Simulation summary

formula, case, theory, remark, reaction energy of the ligand's uptake [eV]
GaF3(01-12) at its fivefold site, "reaction Ga* + F* + CF3COOH(g) → Ga(CF3COO)* + HF(g) at a top Ga atom (originally bonded to 5 F), 2.01 nm² cell", RPBE//r2SCAN+rVV10, not checked against measurements, -0.31
fluorinated α-Al2O3(0001) with 15.3 F/nm², "reaction Al(CF3COO)* + F* + CF3COOH(g) → Al(CF3COO)2* + HF(g) at a top Al atom (originally bonded to 3 O and 3 F), 1.37 nm² supercell", ωB97M-V//r2SCAN+rVV10, not checked against measurements; a state may be metastable, 0.84
fluorine-terminated m-ZrO2(-111) with a F surface density of 18.0 nm⁻², "reaction Zr* + F* + Zn(C2H5)2(g) → Zr(C2H5)* + ZnF(C2H5)(g) at a top Zr atom (originally bonded to 6 F; already out on the surface, 6.4 Å from its lattice site), restructured surface, 1.33 nm² supercell", HSE06-D3(BJ)//r2SCAN+rVV10, "not checked against measurements; includes a rearrangement of the surface; the surface has many rebuilt forms, and lower ones may exist; the surface is metastable, as it has a lower form", 1.20
amorphous ZrF4, "reaction Zr* + F* + SiH4(g) → ZrH* + SiH3F(g) at a top Zr atom (originally bonded to 6 F), 1.39 nm² cell", rev-vdW-DF2//r2SCAN+rVV10, not checked against measurements; one site of one small amorphous model, 0.83